{"compound": "Fe3Pt4Al", "space_group": "P4/mmm", "method": "r2SCAN meta-GGA", "magnetization M [μB/atom]": 1.4}
{"compound": "cesium pentafluorotellurate(IV)", "space_group": "Pbcm", "method": "r2SCAN+rVV10", "calculated band gap Eg [eV]": 5.9}